DFT results

cleavage of adsorbed BHOC(CF3)(CHC(CF3)(O)) into surface-bound hexafluoroacetylacetonate and BH on the (100) face of rhodium, hfac: hexafluoroacetylacetonate | r2SCAN+rVV10//rev-vdW-DF2 (remark: the same calculation in rev-vdW-DF2 missed its lab check; further bonds break past the saddle) | forward activation barrier from the adsorbed reactant: 0.72 eV